1. Zr4Ti4CuAg3 in Cm, -1.5% biaxial strain in the (010) plane: DFT (r2SCAN) theoretical band gap 0.00 eV
2. IrPdGe in P4/nmm, (100) biaxial strain, ε$_∥$ = +2%, ε$_⊥$ = 0: DFT (PBEsol) density of states within about 0.2 eV of the Fermi level 0.692 states/eV per atom, energy relative to the unstrained cell 15.47 meV/atom, mean in-plane stress, positive in tension 7.758 GPa
3. Sn$_3$CdS$_4$ in Pm-3m, -2.4% (001) biaxial strain: DFT (r2SCAN) density of states within about 0.2 eV of the Fermi level 0.129 states/eV per atom, energy relative to the unstrained cell 14.68 meV/atom, mean in-plane stress, positive in tension -4.245 GPa
4. PdPt$_4$ in C2/m: EAM (force field) bulk modulus 283 GPa
5. Sc6SnGeSe4 in C2/m, on the lattice of Sc6SnGeS4: HSEsol density of states within about 0.4 eV of the Fermi level 0.343 states/eV per atom
6. zinc telluride in Pnma, pressurized to 2 GPa: hybrid DFT (HSE06) theoretical smallest direct gap 2.360 eV; vs measured: ZnTe (F-43m) at ambient pressure: band gap = 2.26 eV (298 K)
7. Ni$_3$Au$_4$ in I4/mmm, ferromagnetic order: DFT (r2SCAN) magnetic moment 0.18 μB per atom
8. Cs$_2$GeClBr$_5$ in I4mm: PET-OMat-S (machine-learned potential) elastic constant C44 4.62 GPa, Poisson's ratio (Hill average) 0.292, longitudinal speed of sound in a polycrystal 1.826 km/s, transverse speed of sound in a polycrystal 0.990 km/s, elastic Debye temperature 98.41 K
9. CaRuO$_4$ in I4$_1$/a: MS1 (remark: not the ground state) largest spin moment on one atom 1.072 μB
10. Y$_2$In$_4$O$_9$ in Cm, +1% (001) biaxial strain: DFT (r2SCAN) energy relative to the unstrained cell 2.080 meV/atom, mean in-plane stress, positive in tension 2.849 GPa
11. Ba$_2$IrAl in R3m: DFT (PBEsol) formation energy -0.36 eV per atom
12. Mn$_6$AlGe in P-6m2: DFT (r2SCAN) (remark: not the ground state) magnetic moment 2.57 μB per atom